Simulation summary

[r2SCAN molecular dynamics] pristine Ge(100) in the p(2×2) buckled-dimer reconstruction after an uptake of 6.3 Cl atoms nm⁻², recoil ejection of GeCl from the surface, COM kick to GeCl along the outward normal, E_recoil = 6.591 eV, 3 Ge-Ge bonds to slab, group's Ge at depth 2.03 Å from topmost atom, A_cell = 1.28 nm², T = 0 K, one run: z(166.52 fs) − z(0) for GeCl = 3.54 Å, z(202.25 fs) − z(0) for GeCl = 4.00 Å